Computed values

Q: What does RPBE give for C$_{2}$GaV (#186) (remark: doubtful: it includes the strain energy of another functional's geometry)?
A: The formation energy is 0.34 eV per atom.